compound, case, functional, remark, result
OH-terminated amorphous SiO2 (4.1 OH nm⁻²), "tetrakis(tert-butoxo)hafnium adsorbed on a full inhibitor layer of trimethoxy(propyl)silane (bound by Si(nPr)(OMe)3 + H* → SiC5H13O2* + CH4O; 2.8 per nm²), less one molecule per cell,, in-plane cell area 1.45 nm²", transition-state theory on rev-vdW-DF2//r²SCAN+rVV10, not checked against measurements; crowded by its periodic images; one patch of a glass that a learned potential made; the slab has a lower form; with estimated vibrations, log10 of the rate constant of molecular desorption in s⁻¹ (150 °C) 11.6
"OH- and NH-terminated β-Si3N4(0001) (6.0 OH/nm², 6.0 NH/nm²)", "MoO2Cl2 adsorbed on a full inhibitor layer of bis(dimethylamino)dimethylsilane (bound by SiMe2(NMe2)2 + H* → SiC4H12N* + C2H7N; 2.0 per nm²), in-plane cell area 1.50 nm²", transition-state theory on HSE06-D3(BJ)//r²SCAN+rVV10, not checked against measurements; the slab has a lower form; with estimated vibrations, log10 of the rate constant of molecular desorption in s⁻¹ (250 °C) 12.2
Si(100)-(2×1):H with one H per dimer atom, "SiHCl3 adsorbed, in-plane cell area 1.18 nm²", transition-state theory on ωB97M-V//r²SCAN+rVV10, not checked against measurements, log10 of the rate constant of molecular desorption in s⁻¹ (150 °C) 12.6
bare TiN(100), "tricarbonyl(2,3-dimethylbutadiene)ruthenium adsorbed on a full inhibitor layer of ethanol (bound by EtOH → C2H5O* + ½ H2; 6.7 per nm²), less one molecule per cell,, 1.78 nm² cell", transition-state theory on optB88-vdW//r²SCAN+rVV10, not checked against measurements; its electronic state is in doubt; with estimated vibrations, log10 of the rate constant of molecular desorption in s⁻¹ (150 °C) 10.5; log10 of the rate constant of molecular desorption in s⁻¹ (250 °C) 12.0; log10 of the rate constant of molecular desorption in s⁻¹ (350 °C) 13.1